First-principles data

Formula & Symmetry & Theory & Result & measured \\
\hline
rhombohedral MgPbO₃ & R3c, #161 & r2SCAN & formation energy from the elements -1.8 eV/atom & - \\
orthorhombic CuFeO₅P & Pnma, #62 & r2SCAN+U & total magnetic moment per atom 0.0 Bohr magnetons per atom & - \\
orthorhombic K₃TeCl & Pnma, #62 & TASK & calculated min. direct gap minus E_g (TASK mGGA) 0.04 eV & - \\
monoclinic Co₂TaB & P2₁/c, #14 & r2SCAN & total magnetic moment per atom 0.0 Bohr magnetons per atom & - \\
ZnGaON & Pmc21 & r2SCAN & K_0 160 GPa & - \\
orthorhombic SiI₂Br(001) surface & Pnma, #62 & r2SCAN+rVV10 & E_surf 0.1 J/m² & - \\
orthorhombic In₂FeLi₃O₆ & Fddd, #70 & HSE06 & volume per atom 10 Å3/atom & - \\
Zr2MoIn & Fm-3m & r2SCAN & elastic shear modulus 36 GPa; elastic modulus (E) 100 GPa & - \\
orthorhombic Ca₂SrO₃ & Immm, #71 & r2SCAN & K_0 107 GPa & - \\
rhombohedral NiPbF₆ & R3̄, #148 & derived from the RPA on formation and cohesion (on r2SCAN's orbitals) & ΔE_f per F atom (RPA) -2.65 eV & - \\
BN & Fm-3m & HSE06 & calculated VBM–CBM gap 2.2 eV & BN (phase not stated): band gap 6.0 eV (indirect) \\
rhombohedral thallium indium disulfide (TlInS₂) & R3̄m, #166 & r2SCAN & K_0 54 GPa & - \\